Calculated properties

## Mg6 Pt1 Rh1 (C2/m, monoclinic), neutral rhodium monovacancy, 32-atom cell, μi = μi(pure element)
r2SCAN meta-GGA results
remark: doubtful: it includes the strain energy of another functional's geometry
defect formation enthalpy ΔHf: 1.36 eV